Simulation summary

* CuPt-ordered GaInP2 in R3m, No. 160, (11-20) surface, t_film = 8.1 Å: GGA-PBEsol valence band maximum below the vacuum level 5.30 eV